First-principles data

r2SCAN+rVV10//rev-vdW-DF2 run on reaction Ru(MeCp)2(g) + CH3CH(CH3)OH(g) → Ru(s) + CH3C(CH3)O(g) + 4 CH3CCH(g) (remark: this method missed its lab check, putting depositions too far uphill) finished: electronic energy change of the reaction, ΔE = 7.65 eV, reaction free energy at 200 °C with each gas at 1 bar = 4.38 eV, reaction free energy at 300 °C with each gas at 1 bar = 3.78 eV, reaction free energy at 400 °C with each gas at 1 bar = 3.18 eV
r2SCAN-D4//ωB97X-D3(BJ) run on gas-phase electron-impact dissociative ionization SiHFBrI + e⁻ → H⁺ + SiFBrI + 2e⁻ (remark: not checked against measurements) finished: 0 K thermochemical threshold energy = 17.19 eV